Ba2 O6 Sn1 Ti1 (space group P4/mmm) was studied in hybrid DFT (HSE06), where its calculated band gap equals 3.30 eV.
Al1 As4 Ga1 In2 (space group Pm) ((1,1) superlattice) was studied in DFT-PBEsol, where its density equals 5.137 g/cm³, its mean distance to the nearest neighbour equals 2.496 Å, its lattice constant a equals 6.815 Å, its lattice constant b equals 4.137 Å, its lattice constant c equals 7.177 Å and its β of the conventional cell equals 90.02 °.
C2 N2 Nb3 Ta1 (space group Pmm2) ((1,1) superlattice) was studied in LAK, where its density of states within about 0.4 eV of the Fermi level equals 0.401 states/eV per atom.
Within PET-OMAD-S (machine-learned potential), As1 Ga1 In1 P1 (space group P$\bar{4}$m2) ((4,4) superlattice) is found to have a volume of 24.0 Å³ per atom.
A sheet of InGaSSe (two layers, parallel, Se over In) was studied in r²SCAN+D3(BJ) (remark: doubtful), where its ionization potential equals 6.44 eV.
Pt2NiPdGe4 (space group P21) (2 + 2 superlattice) was studied in SevenNet-l3i5 (machine-learned potential), where its shear modulus (Hill average) equals 27.71 GPa and its Young's modulus (Hill average) equals 77.53 GPa.
Within PET-OMAD-S (machine-learned potential), a two-dimensional structure of Mo1 Se1 Te1 (remark: doubtful: it includes the strain energy of another functional's geometry) is found to have a formation energy of -0.44 eV per atom.
A two-dimensional structure of gallium(II) sulfide (GaS) (double layer, 180° relative rotation, S facing a hollow of the other layer) was studied in PBE+D3(BJ), where its lattice constant a equals 3.606 Å, its mean distance to the nearest neighbour equals 2.356 Å, its height between the outermost atoms equals 12.37 Å and its spacing of the two layers' centres equals 7.707 Å.
Within MACE-MPA-0 (machine-learned potential), C1 Si3 Sn2 (space group Cm) is found to have a bulk modulus of 70 GPa.
Within DFT-PBEsol, bismuth oxytelluride (Bi$_2$O$_2$Te) (space group I4/mmm) is found to have a density of states within about 0.4 eV of the Fermi level of 0.068 states/eV per atom.
Within WC, C15 CaAl$_2$ (space group Fd$\bar{3}$m) is found to have a calculated band gap of 0.00 eV.
Experimentally, Si (Fd-3m) has a = 5.43 Å (face-centred cubic) and a density of 2.33 g/cm³ (diamond type). Within DFT-PBEsol, diamond cubic Si (space group Fd-3m) is found to have a lattice constant a of 5.432 Å, a density of 2.328 g/cm³, a mean distance to the nearest neighbour of 2.352 Å and a mean distance from Si to its 4 nearest neighbours of 2.352 Å.
Within SCAN, F1 Si2 Y3 (space group P$\bar{4}$m2) is found to have a density of states within about 0.4 eV of the Fermi level of 0.592 states/eV per atom.
Within GFN1-xTB (tight binding), Al3 As1 P2 (space group Cm) is found to have a bulk modulus of 69 GPa.
Within revTPSS, C1 Mo1 N1 Ti2 W1 (space group Imm2) ((1,1) superlattice) is found to have a density of states within about 0.4 eV of the Fermi level of 0.688 states/eV per atom.
C1 N1 Nb4 O2 (space group R$\bar{3}$m) ((2,2) superlattice) was studied in DFT-PBEsol, where its formation energy equals -1.35 eV per atom.